Computed values

Calculations on a neutral Pb atom on Ge's site in clean Ge(001) 2×1 (in-plane supercell area 1.28 nm²) with r²SCAN+rVV10 (remark: this method missed its lab check; includes a rearrangement of the surface) yield a segregation energy from the ninth atomic layer to the third atomic layer (under a dimer row) (negative if favourable) of -0.26 eV and a segregation energy from the ninth atomic layer to the fourth atomic layer (under a dimer row) (negative if favourable) of -0.01 eV.
Calculations on a neutral Te atom on Ge's site in hydrogen-terminated Ge(001)-2×1 surface (in-plane supercell area 1.28 nm²) with r²SCAN+rVV10 (remark: this method missed its lab check; includes a rearrangement of the surface) yield a segregation energy from the ninth atomic layer to the third atomic layer (under a dimer row) (negative if favourable) of -0.88 eV.